First-principles data

r2SCAN+rVV10 predicts that S substituting for P (site 3 of 3) in In7NP6 (space group Cm) (1 in 12) has a substitution energy E_sub of -0.58 eV.

DFT (PBEsol) gives a lead dopant on a bismuth site (Pb_Bi) in Ba2SnBiO6 (space group Fm-3m, no. 225) (1-in-4 replacement) a substitution energy E_sub of 0.38 eV.

MS1 gives a chlorine dopant on a tellurium site (Cl_Te) in CoTe (cobalt(II) telluride) (space group P4/nmm, no. 129) (1-in-16 replacement) (remark: doubtful: it includes the strain energy of another functional's geometry) a substitution energy E_sub of 0.73 eV.

r2SCAN+rVV10 gives a copper dopant on a cobalt site (Cu_Co) in MgLaCoAl2 (space group P4/mmm, no. 123) (1-in-8 replacement) a substitution energy E_sub of 0.86 eV.

vdW-DF-C09 predicts that a tellurium dopant on a sulfur site (Te_S) in NaHS (sodium hydrogen sulfide) (space group R3m, no. 160) (1-in-12 replacement) (remark: doubtful: it includes the strain energy of another functional's geometry) has a substitution energy E_sub of 1.51 eV.

HSE06+D3(BJ) gives Bi substituting for Te (site 1 of 2) in W3S4Te2 (space group Cm) (1 in 6) (remark: doubtful: the cell isn't fully relaxed) a substitution energy E_sub of 1.62 eV.

SevenNet-0 (machine-learned potential) gives a palladium dopant on an iridium site (Pd_Ir) in IrO2 (iridium dioxide) (space group P4_2/mnm, no. 136) (1-in-8 replacement) a substitution energy E_sub of 0.96 eV.

MACE-MPA-0 (machine-learned potential) gives a manganese dopant on a nickel site (Mn_Ni) (next to 4 Al and 8 Ni) in Ni5Al3 (space group Cmmm, no. 65) (1-in-20 replacement) a substitution energy E_sub of 0.42 eV.

r2SCAN meta-GGA predicts that a copper dopant on a calcium site (Cu_Ca) in Ca6MoO8 (space group I4/mmm, no. 139) (1-in-12 replacement) (remark: doubtful: it includes the strain energy of another functional's geometry) has a substitution energy E_sub of 4.85 eV.

DFT-LDA predicts that an iodine dopant on a selenium site (I_Se) in Zr3S5Se (space group P1, no. 1) (1-in-4 replacement) (remark: doubtful: it includes the strain energy of another functional's geometry) has a substitution energy E_sub of -0.32 eV.

vdW-DF gives N substituting for O (site 4 of 4) in C2HO2 (space group P21/m) (1 in 16) (remark: doubtful: it includes the strain energy of another functional's geometry) a substitution energy E_sub of 3.57 eV.

optB88-vdW predicts that Sb substituting for Hg (next to 4 Te) in CdHg2STe2 (space group Imm2) (1 in 10) (remark: doubtful: it includes the strain energy of another functional's geometry) has a substitution energy E_sub of 1.44 eV.

TM gives a tantalum dopant on a titanium site (Ta_Ti) in Ti2W (space group P-3m1, no. 164) (1-in-36 replacement) (remark: doubtful: it includes the strain energy of another functional's geometry) a substitution energy E_sub of -0.11 eV.

PET-OMAD-S+D3(BJ) (machine-learned potential) gives a mercury dopant on a gallium site (Hg_Ga) (site 2 of 2) in In3Ga2P4As (space group Cm, no. 8) (1-in-6 replacement) a substitution energy E_sub of 1.39 eV.

r2SCAN+rVV10 gives a titanium dopant on a vanadium site (Ti_V) in TaNb2VN4 (space group P-6m2, no. 187) (1-in-4 replacement) a substitution energy E_sub of -0.91 eV.

PET-OMat-S (machine-learned potential) gives a niobium dopant on a titanium site (Nb_Ti) in TiIrRhIn (space group I-4m2, no. 119) (1-in-8 replacement) a substitution energy E_sub of 0.88 eV.